{"formula": "NiSi contact to Si(111), with S segregated at the interface", "xc": "r2SCAN meta-GGA", "interface energy E_int [J/m2]": 0.95}
{"formula": "Er5Si3 contact to Si(001), with Cl segregated at the interface", "xc": "r2SCAN meta-GGA", "interface energy E_int [J/m2]": -0.05}
{"formula": "ScIn3 contact to c-BN(110)", "xc": "r2SCAN meta-GGA", "interface energy E_int [J/m2]": 3.07}
{"formula": "RhPb2 contact to AlGaSb2(001)", "xc": "r2SCAN meta-GGA", "interface energy E_int [J/m2]": 0.43}
{"formula": "MoRh3 contact to GaAs(001)", "xc": "r2SCAN meta-GGA", "interface energy E_int [J/m2]": 0.63}
{"formula": "VNi2 contact to GaN(10-10)", "xc": "r2SCAN meta-GGA", "interface energy E_int [J/m2]": 1.76}
{"formula": "SrVO3 contact to AlN(10-10)", "xc": "r2SCAN meta-GGA", "interface energy E_int [J/m2]": 0.07}
{"formula": "NiZn contact to Ge(001)", "xc": "r2SCAN meta-GGA", "interface energy E_int [J/m2]": 0.82}
{"formula": "Ti2Cu3 on InAlP2(001)", "xc": "r2SCAN meta-GGA", "interface energy E_int [J/m2]": -0.61}
{"formula": "HfPd3 contact to InAlP2(110)", "xc": "r2SCAN meta-GGA", "interface energy E_int [J/m2]": 0.96}
{"formula": "LaPt5 contact to GaN(0001)", "xc": "r2SCAN meta-GGA", "interface energy E_int [J/m2]": 0.57}
{"formula": "Y2In contact to AlAs(001)", "xc": "r2SCAN meta-GGA", "interface energy E_int [J/m2]": -0.90}